DD-r²SCANH with spin-orbit coupling predicts that Zn2InAsSe2 in Imm2, #44 has an excess of the least direct gap over the band gap by DD-r2SCANH of 0.00 eV. r2SCAN meta-GGA gives YHfRu2 in P4/mmm a magnetic moment of 0.00 μB per atom. r2SCAN meta-GGA gives MgAl4N4 in R-3m, #166 a formation energy of -1.26 eV per atom. r2SCAN meta-GGA gives the (0001) facet of Sc5Ir3 in P63/mcm, #193 (remark: on (0001), C next to Sc, H to Ir) an energy of CH4's fragments side by side in r2SCAN of -0.47 eV. r2SCAN meta-GGA gives KSr2Hf2TiON5 in P4/nmm, #129 a bulk modulus of 107 GPa. r²SCANh predicts that Cu6MnHfSb6F42 in R-3, #148 has a volume of 14.7 Å³ per atom. HSE06 hybrid DFT gives Ca5Al6V4O24 in C2, #5 a magnetic moment of 0.00 μB per atom. r²SCANh predicts that Ag2Al2TeS3 in C2, #5 has a calculated least direct gap of 2.73 eV, a calculated band gap with spin-orbit coupling of 2.63 eV, a density of 4.40 g/cm³ and an energy above competing phases of 41 meV/atom. r2SCAN meta-GGA gives ScTiNb2C3N in P21/m, #11 a bulk modulus of 270 GPa. r2SCAN meta-GGA predicts that Nb3AsS6 in P6322, #182 has a volume of 19.0 Å³ per atom. r2SCAN meta-GGA predicts that GaSn4Bi in R-3m (no spin) has a calculated band gap of 0.00 eV. the study of a defect (r²SCAN, against HSE06's band edges) predicts that an interstitial H atom (H_{i}) in Ag2CuSbS4 in I-42m, #121 has a defect's formation energy in mid-gap, under the growth that favours it of 0.94 eV. r²SCAN+rVV10 gives CuScTe2 in P3m1, #156 a density of 5.91 g/cm³, an energy above competing phases of 36 meV/atom and a cohesive energy of 4.23 eV/atom. r2SCAN meta-GGA predicts that the (321) facet of VW4Ge2Si in I4/mcm, #140 has a work function of 4.62 eV. r2SCAN meta-GGA predicts that kyawthuite (BiSbO4) has a magnetic moment of 0.00 μB per atom. r²SCAN+rVV10 predicts that MgCd3S4 in P-43m has a volume of 24.3 Å³ per atom. r2SCAN meta-GGA gives ZnSi4N4 in P21/c, #14 a bulk modulus of 87 GPa. r2SCAN meta-GGA predicts that the (111) surface of Ti2TcSi2 in P4/mbm has a work function of 4.35 eV. r2SCAN meta-GGA gives TiPt6In2 in P-3m1, #164 a magnetic moment of 0.00 μB per atom. r²SCAN+rVV10 gives In7AlAs8 in C2, #5 a shear modulus of 30 GPa and a Young's modulus of 78 GPa. r²SCAN+rVV10 gives In5Ge4Se14 in C2/m, #12 a magnetic moment of 0.00 μB per atom. r2SCAN meta-GGA gives TlY2BiO7 in P-1, #2 a formation energy of -2.27 eV per atom. r²SCAN+rVV10 gives Ba2PaSb3 in C2/m a bulk modulus of 44 GPa. r2SCAN meta-GGA gives Au2In2SeF6 in Fd-3m, #227 a volume of 16.6 Å³ per atom.